Calculations on a silver-on-silicon substitution in orthorhombic Si₂CN₄ (Aea2, No. 41) with HSE06 hybrid DFT yield a d_min(Ag–N), q = -2 of 2.04 Å, a Δr(Ag) from the lattice site, q = -2 of 0.64 Å, a d_min(Ag–N), q = -3 of 2.15 Å and a Δr(Ag) from the lattice site, q = -3 of 0.79 Å.